Simulation summary

Q: What does GGA-PBEsol give for a neutral vacant indium site (Va_In) in GdPdIn [P31m, #157] (supercell size: 27 atoms)?
A: The average DOS within approximately ±0.4 eV of the Fermi level is 0.888 states/eV per atom, the spin polarization near the Fermi level is -27.02 %, the cell spin magnetic moment is 64.44 μB and the largest single-site spin moment (m_max) is 7.030 μB.